Simulation summary

Al on N's site in a stack of monoclinic HfO2(001) between TiN(111) electrodes, in the electrode's outer plane at interface 1, at a site bonded to 6 Ti, 6.3×10¹³ per cm²; HSE06 (remark: one site in one model; the defect moves or rebonds away from this site; only its sign was checked against measurements); electron barrier shift (positive for an increase in effective work function) 0.06 eV
V_O in an a-SiO2 stack with Ru(0001) electrodes on both sides and 1.1 excess O/nm², 3.8 Å from the electrode's outer plane at interface 1, in the amorphous SiO2, at a site bonded to 2 Si, 10.5×10¹³ per cm²; r2SCAN (remark: one site in one model; only its sign was checked against measurements); electron barrier shift (positive for an increase in effective work function) 0.04 eV
O interstitial in an W(110)/amorphous HfO2/W(110) stack, 1.2 Å from the electrode's outer plane at interface 1, 8.8×10¹³ per cm²; PBEsol (remark: one site in one model; includes a wider rearrangement of the stack; only its sign was checked against measurements); electron barrier shift (positive for an increase in effective work function) 0.03 eV
Nb on Al's site in a stack of amorphous Al2O3 between Mo(110) electrodes with 6.2 more O per nm², 2.1 Å from the electrode's outer plane at interface 1, at a site bonded to 5 O, 8.9×10¹³ per cm²; r2SCAN (remark: one site in one model; only its sign was checked against measurements); electron barrier shift (positive for an increase in effective work function) 0.08 eV
H in place of O in the a-SiO2 stack between TiN(001) electrodes, with an added 1.7 O/nm², 2.0 Å from the electrode's outer plane at interface 1, at a site bonded to 2 Si + 1 Ti, 8.6×10¹³ per cm²; HSE06 (remark: one site in one model; another form of the defect shifts it differently; only its sign was checked against measurements); electron barrier shift (positive for an increase in effective work function) 0.15 eV
C on O's site in a stack of amorphous SiO2 between W(110) electrodes with 1.8 more O per nm², 1.2 Å from the electrode's outer plane at interface 1, at a site bonded to 1 Si + 2 W, 8.8×10¹³ per cm²; r2SCAN (remark: one site in one model; only its sign was checked against measurements); electron barrier shift (positive for an increase in effective work function) 0.06 eV
oxygen vacancy in Ru(0001)/a-HfO2/Ru(0001) stack, 3.3 Å from the electrode's outer plane at interface 1, in the amorphous HfO2, at a site bonded to 3 Hf, 10.5×10¹³ per cm²; LAK (remark: one site in one model; only its sign was checked against measurements); electron barrier shift (positive for an increase in effective work function) -0.40 eV
interstitial hydrogen in an amorphous SiO2 stack between TaN(001) electrodes, enriched by 4.0 O per nm², 1.6 Å from the electrode's outer plane at interface 1, 8.0×10¹³ per cm²; LAK (remark: one site in one model; only its sign was checked against measurements); electron barrier shift (positive for an increase in effective work function) 0.24 eV
N interstitial in an Pt(111)/amorphous HfO2/Pt(111) stack, 0.9 Å from the electrode's outer plane at interface 1, 9.9×10¹³ per cm²; PBEsol (remark: one site in one model; only its sign was checked against measurements); electron barrier shift (positive for an increase in effective work function) 0.00 eV
O_i defect in a TiN(001)/a-Ta2O5/TiN(001) capacitor stack with an added O areal density of 5.2 nm⁻², 1.8 Å from the electrode's outer plane at interface 2, 8.6×10¹³ per cm²; PBEsol (remark: one site in one model; includes another atom's leaving its site; only its sign was checked against measurements); electron barrier shift (positive for an increase in effective work function) -0.14 eV
interstitial N in a stack of monoclinic HfO2(010) sandwiched between Mo(110) electrodes, 1.4 Å from the electrode's outer plane at interface 1, 9.4×10¹³ per cm²; HSE06 (remark: one site in one model; only its sign was checked against measurements); electron barrier shift (positive for an increase in effective work function) 0.10 eV
H_i in a supercell of amorphous HfO2 between Ti3AlC(001) electrode slabs, 4.0 Å inside the electrode from interface 1, 7.2×10¹³ per cm²; LAK (remark: one site in one model; only its sign was checked against measurements); electron barrier shift (positive for an increase in effective work function) 0.03 eV
Y on Si's site in a stack of amorphous SiO2 between Mo(110) electrodes with 1.8 more O per nm², 3.9 Å from the electrode's outer plane at interface 1, in the amorphous SiO2, at a site bonded to 4 O, 8.9×10¹³ per cm²; HSE06 (remark: one site in one model; the defect moves or rebonds away from this site; includes a wider rearrangement of the stack; only its sign was checked against measurements); electron barrier shift (positive for an increase in effective work function) 0.46 eV
H interstitial in a TaN(001)/monoclinic HfO2(001)/TaN(001) stack, 1.8 Å from the electrode's outer plane at interface 1, 7.5×10¹³ per cm²; LAK (remark: one site in one model; includes a wider rearrangement of the stack; only its sign was checked against measurements); electron barrier shift (positive for an increase in effective work function) 0.04 eV
an O vacancy in a stack of amorphous ZrO2 between Pt(111) electrodes, 2.1 Å from the electrode's outer plane at interface 1, at a site bonded to 1 Pt + 3 Zr, 9.9×10¹³ per cm²; r2SCAN (remark: one site in one model; includes a wider rearrangement of the stack; only its sign was checked against measurements); electron barrier shift (positive for an increase in effective work function) -0.28 eV
C replacing O in the TaC(001)/m-HfO2(001)/TaC(001) MIM stack, 1.3 Å from the electrode's outer plane at interface 1, at a site bonded to 2 Hf + 1 Ta, 7.5×10¹³ per cm²; HSE06 (remark: one site in one model; the defect moves or rebonds away from this site; another form of the defect shifts it differently; only its sign was checked against measurements); electron barrier shift (positive for an increase in effective work function) 0.06 eV
O on N's site in a stack of orthorhombic Hf0.5Zr0.5O2 between TiN(111) electrodes with 5.6 more O per nm², 1.1 Å inside the electrode from interface 1, at a site bonded to 6 Ti, 6.3×10¹³ per cm²; PBEsol (remark: one site in one model; the oxide holds a little charge at the Fermi level; only its sign was checked against measurements); electron barrier shift (positive for an increase in effective work function) 0.00 eV
extra O atom at an interstitial site in a stack of monoclinic ZrO2(010) between TiN(001) electrodes, 2.1 Å from the electrode's outer plane at interface 2, 9.2×10¹³ per cm²; LAK (remark: one site in one model; the defect moves or rebonds away from this site; includes a wider rearrangement of the stack; only its sign was checked against measurements); electron barrier shift (positive for an increase in effective work function) 0.13 eV
O interstitial in an W(110)/amorphous Al2O3/W(110) stack, 2.2 Å from the electrode's outer plane at interface 1, 8.8×10¹³ per cm²; LAK (remark: one site in one model; another form of the defect shifts it differently; includes a wider rearrangement of the stack; only its sign was checked against measurements); electron barrier shift (positive for an increase in effective work function) 0.44 eV
V_N in an amorphous-Al2O3 stack between TiN(001) electrodes, in the electrode's outer plane at interface 1, at a site bonded to 1 Al + 5 Ti, 8.6×10¹³ per cm²; LAK (remark: one site in one model; only its sign was checked against measurements); electron barrier shift (positive for an increase in effective work function) -0.03 eV
H on O's site in a stack of orthorhombic Hf0.5Zr0.5O2 between W(001) electrodes with 6.0 more O per nm², 1.2 Å from the electrode's outer plane at interface 1, at a site bonded to 1 W + 2 Zr, 7.5×10¹³ per cm²; r2SCAN (remark: one site in one model; the defect moves or rebonds away from this site; includes another atom's leaving its site; includes a wider rearrangement of the stack; only its sign was checked against measurements); electron barrier shift (positive for an increase in effective work function) -0.07 eV